Calculated properties

When Zn-substituted GaAlAs$_2$ (P-4m2, 6.25% of Al atoms replaced, dopant density 6.8×10²⁰ cm⁻³) (ordered alloy, neutral dopants in a periodic supercell, undoped r2SCAN lattice parameters, without SOC) is calculated with TASK on r²SCAN geometries (remark: not checked against measurements), the energy of the Γ valley above the CBM (undoped) is 0.160 eV, the change in Γ-valley energy upon doping, measured from the conduction band edge is -0.003 eV, the energy of the conduction valley at 0.94 of the way from Γ to M relative to the band edge in the undoped host is 0.352 eV and the doping-induced change in the energy of the conduction valley at 0.94 of the way along Γ→M relative to the CBM is 0.022 eV.

We ran LDA on wurtzite ZnO doped with Ga (8.33% of cation sites), charge-compensated by cation vacancies (4.17% of cation sites) (zero external stress, single Zn$_{42}$Ga$_4$O$_{48}$ SQS cell, concerted ferroelectric switching via layered hexagonal geometry) (remark: not checked against measurements) and found that its activation barrier for ferroelectric switching is 93.5 meV per formula unit and its E$_{reversed}$ − E$_{initial}$ (dopants fixed in place) is 1.2 meV per formula unit.

We ran ωB97M-V/SMD//B3LYP-D4 on the first intermediate in the aqueous cleavage of the Si-Si bond of SiHF2-SiH3 (a cluster model of silicon) by NH2O⁻ (3 further explicit waters, etchant at 1 mol/L, associative path; at this point: adduct) and found that its Wiberg bond order (WBO) of the silicon–silicon bond to the leaving group is 0.90, its partial charge on the central Si from IAO population analysis is 1.31 e, its net atomic charge of the leaving Si from IAO population analysis is 0.28 e and its Wiberg bond index of the newly formed Si–O bond is 0.51.

When Co(N,N,N',N'-tetramethylethylenediamine)Cl$_2$* + Al* → Co(N,N,N',N'-tetramethylethylenediamine)Cl* + AlCl* on Co(0001) (tmeda: tetramethylethylenediamine) is calculated with rev-vdW-DF2 (remark: this method puts whole depositions too far uphill; a bond is so stretched that an adsorbate may be little more than its pieces; a pose with a barely broken bond is lower), the reaction energy with each species adsorbed separately is -0.50 eV.

We ran r²SCAN+rVV10 on the etch step CH2F2(g) → CH2 (on 2 O) + 2 F (each on 1 Ti), with the surface's Ti-O and Ti-O parted (CH2F2 breaking its C-F bond) on clean anatase TiO$_2$(001) (1.28 nm² supercell) (remark: the surface is metastable, as it has a lower form) and found that its F-C separation at the saddle point (bond broken in the reaction) is 1.77 angstrom and its lower bound on the imaginary-mode wavenumber of the transition state is 544 cm⁻¹.

When near-interface As_Ga in the pseudomorphic In$_{0.5}$Ga$_{0.5}$As/InP(001) heterostructure (d = 2.3 Å from interface 1 into In$_{0.5}$Ga$_{0.5}$As, NN: 4 As) is calculated with HSE06 (remark: one site in one model; this method missed its lab check), the isotropic hyperfine coupling constant A$_{iso}$ of the 75As nucleus with the most spin density, charge state +1 is 250.2 MHz.

We ran DD-PBE0 on HSE06 geometries on Mg on Al's site next to Ti on Al's site in wurtzite AlN (P63mc) (charge -1, spin 1/2, about Cs symmetry, nucleus: Al with 4 N at 1.85 to 1.89 Å, 3.03 Å from the atom with the most spin, mean of 2 alike) and found that its ²⁷Al C$_Q$ is -3.45 MHz and its N↑ − N↓ in the atom's Voronoi cell is 0.004 electrons.

When vanadium on the Si site in 4H-silicon carbide (4H polytype, charge -1, spin 1, on the quasi-cubic site of Si, about C3v symmetry, nucleus: Si with 4 C at 1.85 to 1.91 Å, 3.14 Å from the atom with the most spin, mean of 3 alike) is calculated with r²SCAN on HSE06 geometries (remark: the isotropic part lacks core polarization), the ²⁹Si isotropic hf coupling (A$_{xx}$ + A$_{yy}$ + A$_{zz}$)/3 is -17.3 MHz and the b(²⁹Si) (A∥ = a + 2b) is -0.84 MHz.

When an extra Ir atom in amorphous Al2SiO5 (mean over cells' lowest sites) is calculated with r2SCAN (remark: not checked against measurements; a learned potential made the glass), the (2+/3+) charge transition level above the VBM is 0.69 eV, the (+/2+) charge transition level above the VBM is 1.07 eV, the (0/+) charge transition level above the VBM is 2.15 eV and the (-/0) charge transition level above the VBM is 2.88 eV.

When N on O's site next to interstitial Li in α-quartz SiO2 (P3221) (net spin 1 μB at charge +1 and 0 μB at charge 0) is calculated with r2SCAN (remark: such values missed their lab check), the emission bandwidth at 0 K for electron capture by a center of charge +1 is 0.70 eV.

When N$_2$ adspecies on the Al termination of NiAl(100) is calculated with rev-vdW-DF2 (remark: this method missed its lab check), the adsorbate binding energy (negative = attractive) is -1.00 eV and the formation energy relative to NH$_3$(g) and H$_2$(g) is 0.68 eV.

We ran PBEsol on r²SCAN geometries on the point defect $\mathrm{Os_{i}}$ in MoN (molybdenum mononitride) (#62) (remark: not checked against measurements; the perfect host can distort, which makes this less sure) and found that its E$_{sol}$(Os) vs. bulk Os is 8.01 eV.

We ran RPBE on rescaled r²SCAN geometries on a free-standing 3.04 nm thick (112) film of TaP (I41md) (28 atomic layers, unlike faces with the top one Ta-terminated, 300 K, current along [11-1]) (remark: not checked against measurements; functionals differ widely on its moments) and found that its ballistic conductance per unit width for a Fermi level shift of -0.2 eV is 4.07 G₀/nm, its ballistic conductance per unit width for a Fermi level shift of -0.1 eV is 4.17 G₀/nm, its ballistic conductance per unit width for a Fermi level shift of +0.1 eV is 4.19 G₀/nm and its ballistic conductance per unit width for a Fermi level shift of +0.2 eV is 5.13 G₀/nm.

When the reaction CH3CH(CH3)OH* → CH3C(CH3)OH* + H* on Ir(111) precovered with 1.9 (Cp) per nm² (1.61 nm² cell) is calculated with harmonic transition-state theory on rev-vdW-DF2 (remark: this method missed its lab check on clean surfaces' barriers; the layer has a lower arrangement that the search missed; any barrier to entering the layer is left out; may be too fast, as any rise to the separated fragments isn't counted), the base-10 logarithm of the reaction probability per incident gas molecule at 300 °C, if not blocked by the layer is -3.9.

When an O atom (bonded to 3 In and 1 Zn; to 2 In and 2 Zn without the defect; 2.99 Å from the defect) at an O vacancy holding two H (charge 0; as two H on metals; the missing O was bonded to 3 In and 1 Zn; nearest metals In at 1.7 Å, Zn at 2.3 Å, In at 2.4 Å, In at 2.7 Å and In at 3.6 Å) in a-InZnO (In:Zn = 1:3) is calculated with LAK on r²SCAN geometries (remark: such values missed their lab check; a learned potential made the glass), the ¹⁷O NMR quadrupolar coupling parameter C_Q is 2.46 MHz.

When Zn segregant at the O-terminated Rh(111)/SiO$_2$(0001) coincidence interface (SiO$_2$ as α-quartz) (area per solute 0.81 nm², supercell with 13:4 surface cells, rotation angle 13.9°, in-plane strains in SiO$_2$ of -1.5% and -1.5%) is calculated with r2SCAN (remark: not checked against measurements; an idealized interface, with no sites tried inside the SiO2; the host has moments that may be an artifact; the fracture surfaces are metastable; the bare oxygen-rich face may have a lower form), the free-surface segregation energy of a solute from a substitutional site in bulk Rh to the Rh fracture surface (negative if bound) is -1.25 eV.

When free-standing monolayer h-BN with one H-functionalized pore (six-atom ring vacancy, one H at each of the 6 rim sites) and a single HF molecule on the sheet (at the maximum of the minimum-energy path through the sheet) is calculated with r²SCAN+rVV10, the mean in-plane outward displacement of the nearest H atoms from the guest (pore widening) is 0.29 angstrom and the mean in-plane outward displacement of the nearest B atoms from the guest (pore widening) is 0.11 angstrom.

We ran HSE06 on near-interface O vacancy in HfO$_2$/GaAs(110) (a-HfO$_2$ region, 2.0 Å from interface 1 (top face of GaAs(110) facing HfO$_2$), 3-fold coordinated to Hf) (remark: one site in one model) and found that its net spin polarization N↑ − N↓ in charge state +2 is 0.00 μ_B and its R$_{min}$(Hf-Hf) across the vacancy (charge +2) is 3.79 angstrom.

We ran TASK on r²SCAN geometries on cerium-doped TiO$_2$ in the anatase (I41/amd) structure (Ce on 3.12% of Ti sites, 9.1×10²⁰ Ce atoms per cm³) (non-SOC calculation, ordered array of neutral impurities, host at its undoped r2SCAN lattice constants) (remark: not checked against measurements) and found that its doping-induced shift of the lowest VBM-derived level is -0.152 eV, its spectral weight carried by the lowest component of the split valence band maximum is 11 %, its shift caused by doping in the second lowest of the levels split from the top of the valence band is 0.019 eV and its spectral weight carried by the second-lowest component of the split valence band maximum is 79 %.

When the point defect $\mathrm{P_{i}}$ in t-tellurium is calculated with r²SCAN+rVV10 with HSE06 band edges (remark: an unsure finite-size correction; a lower state may be missing; a charge may not be stable; unreliable, as a larger cell changes the relaxation energy greatly; this method missed its lab check on levels), the relaxation energy E$_{rel}$ (hole capture, initial charge 0) is 0.21 eV and the avg. phonon energy (h⁺ capture at q = 0) is 8 meV.

When the aqueous AlCl2(H2O)-OAl(OH)2(H2O) + HF + H3O⁺ reaction (Al–O cleavage, Al2O3 cluster model) (route starting with metal binding of the new group, in 1 M pre-associated etchant with 3 extra explicit solvent waters) is calculated with ωB97M-V/SMD//B3LYP-D4 (remark: this method missed its lab check; includes the metal's uptake of water; the metal may hold too few waters; forms with a further bridge, which can be much lower, were left out), the ΔG of the reactant complex vs. separated reactants (25 °C) is -84.5 kJ/mol, the relative Gibbs energy of TS1 (Al-F bond forming and H transfer, 25 °C, separated reactants taken as zero) is -52.0 kJ/mol, the Gibbs free energy change from the separated reactants to the bond-intact intermediate bearing a new non-water ligand on the metal center at 25 °C is -114.2 kJ/mol, the ΔG$_{TS2}$ relative to the free reactants (Al-O breaking, T = 25 °C) is -68.5 kJ/mol and the product-complex free energy at 25 °C, referenced to the free reactants is -79.1 kJ/mol.

We ran LDA on polar Pca2₁ Hf$_{0.5}$Zr$_{0.5}$O$_2$ containing Ba on 6.25% of cation sites together with compensating O-site vacancies on 3.12% of O sites ((001) film, ε$_{xx}$ = ε$_{yy}$ = 0%, single SQS cell (Hf$_{15}$Zr$_{15}$Ba$_2$O$_{62}$), lowest unconstrained switching pathway found, 32 f.u. switched) (remark: not checked against measurements) and found that its activation barrier for ferroelectric switching is 23.5 meV per formula unit.

We ran PBEsol on randomly placed W atoms on Rh sites in RhAl (rhodium aluminide) (#221) (6% of Rh sites, equivalent to 2.8 per 100 total lattice sites) and found that its mass per unit volume is 8.42 g/cm3 and its (V − V$_{perfect}$)/V$_{perfect}$ at equal number of lattice sites (uncertainty ≥ 0.5 pp) is 1.1 %.

We ran rev-vdW-DF2 on r²SCAN+rVV10 geometries on the reaction Ca-O + H2 → Ca-H + H-O of one molecule with one Ca-O bond in CaMgSi$_2$O$_6$ in the amorphous state (site: one bond selected for low TS energy, length: 2.31 Å, attacked Ca neighbours: 6 O, leaving O neighbours: 1 Si + 2 Ca, angles to the bond at O: 108°, 132°) (remark: the same calculation in r2SCAN+rVV10 missed its lab check on reaction energies; a learned potential made the glass; other bonds change too; the search is unsure in glasses with a metal; the attacked bond doesn't fully break) and found that its reaction energy ΔE referenced to the isolated molecule and the bare glass, negative if favorable is 0.93 eV.

We ran PBE0-D3(BJ)/SMD//B3LYP-D4 on the wet-etch reaction in which liquid water breaks the Ge-Ge bond of germanium modeled as a GeH$_2$(GeH$_3$)-GeH$_3$ cluster (no explicit water beyond the model, etchant concentration 1 mol·L⁻¹, direct mechanism, no adduct formed) (remark: this method missed its lab check; the change with temperature is unreliable; ωB97M-V's barriers for Ge and SiGe are far above those from measured etch rates) and found that its base-10 logarithm of the per-bond Eyring rate (s⁻¹) in neat water at 80 °C is -16.8 and its base-10 logarithm of the per-bond Eyring rate (s⁻¹) in neat water at 160 °C is -12.0.

We ran DLPNO-CCSD(T)/CBS//B3LYP-D4 plus ωB97M-V/SMD solvation on aqueous-phase Si–N bond cleavage by H2O in the silicon nitride model cluster Si(NH$_2$)$_3$-NH$_2$ (no further explicit waters, etchant at 1 mol/L, associative path) (remark: this method missed its lab check) and found that its ΔG of the reactant complex vs. separated reactants (25 °C) is 6.6 kJ/mol, its relative Gibbs energy of TS1 (Si-O bond forming and H transfer, 25 °C, separated reactants taken as zero) is 103.4 kJ/mol, its ΔG$_{IM}$ relative to the sum of the isolated reactants (adduct intermediate, T = 25 °C) is 1.3 kJ/mol, its ΔG$_{TS2}$ relative to the free reactants (Si-N breaking, T = 25 °C) is 4.1 kJ/mol and its product-complex free energy at 25 °C, referenced to the free reactants is -37.8 kJ/mol.

When an In atom (bonded to 5 O; to 6 O without the defect; 2.56 Å from the defect) at an O vacancy (charge +2; the missing O was bonded to 2 In and 2 Zn; nearest metals In at 2.3 Å, In at 2.6 Å, Zn at 2.7 Å, Zn at 3.0 Å and Zn at 3.1 Å) in amorphous indium gallium zinc oxide with an atomic ratio of In:Ga:Zn = 2:1:3 is calculated with LAK on r²SCAN geometries (remark: such values missed their lab check, which had only other elements; a learned potential made the glass), the ¹¹⁵In quadrupolar coupling constant C_Q is -238 MHz.

When the point defect $\mathrm{Ni_{Zr}}$ in monoclinic zirconia (charge -1, spin 1/2, about C1 symmetry, nucleus: O with 1 Ni at 1.87 Å and 2 Zr at 2.06 to 2.14 Å, 1.87 Å from the atom with the most spin) is calculated with r²SCAN on HSE06 geometries, the ¹⁷O C$_Q$ is -5.64 MHz and the N↑ − N↓ in the atom's Voronoi cell is -0.035 electrons.

When the gas-phase dissociation FeCpEt(CO)2⁻ → FeCpEt(CO)⁻ (rearranged) + CO is calculated with ωB97M-V//ωB97X-D3(BJ) (remark: not checked against measurements; the double hybrid and the other functionals disagree), the E$_{diss}$ at 0 K is 0.42 eV.

We ran harmonic transition-state theory on rev-vdW-DF2 on the reaction HCOOH* → CHOH* + O* on Rh(211) precovered with 5.6 Cl per nm² (1.07 nm² cell) (remark: this method missed its lab check on clean surfaces' barriers; the barrier may be too high, as the path starts above the reactants' lowest state) and found that its 200 °C forward rate constant, log10(k/s⁻¹) is -4.7, its 300 °C forward rate constant, log10(k/s⁻¹) is -1.8, its 400 °C forward rate constant, log10(k/s⁻¹) is 0.2, its log10 of the site-normalized backward rate constant in s⁻¹ at unit coverages, 300 °C is 5.4 and its base-10 logarithm of the reaction probability per incident gas molecule at 300 °C, if not blocked by the layer is -13.8.

When the activated complex through which SiCl(CH$_3$)$_3$ and GeH$_4$ exchange ligands in the gas phase to form SiHCl(CH$_3$)$_2$ and GeH$_3$CH$_3$ (singlet-state reaction) is calculated with ωB97X-D3(BJ), the interatomic distance R(Si-C) of the cleaving bond is 2.11 angstrom, the Mayer bond order (MBO) of the Si–C bond being broken is 0.65, the interatomic distance R(Ge-H) of the cleaving bond is 1.90 angstrom, the Mayer bond order (MBO) of the Ge–H bond being broken is 0.29, the incipient Si–H bond distance is 1.62 angstrom and the Mayer bond order (MBO) of the Si–H bond being formed is 0.58.

When a-Ga-Zn-O (Ga:Zn = 1:2) containing an O_i defect (site whose relaxed q = 0 state is a peroxy group, bonds in Å: first O to Ga 1.86 and Zn 2.09, second O to Zn 1.91 and 2.12) is calculated with r2SCAN (remark: a learned potential made the glass; not checked against measurements, and a related check on crystals missed; a single hole may be bound too weakly; one site in one model; includes a lasting rearrangement of the glass; a lower form of another sort isn't counted), the effective correlation energy U is -0.36 eV.